Calculated properties

When a Cu_Al center in rhombohedral LaAlO3 (charge +2, atom: Al with 6 O at 1.86 to 1.99 Å, 3.9 Å from the defect) is calculated with r²SCAN ΔSCF (remark: such values missed their lab check, which had only other elements; the ground state's spin is unsure), the initial-state component of the aluminum 2p XPS chemical shift, referenced to the defect-free host is 0.32 eV.